Formula	Space group	Method	Bulk modulus [GPa]
Ti₅CoSb₂	I4/mcm	r2SCAN	118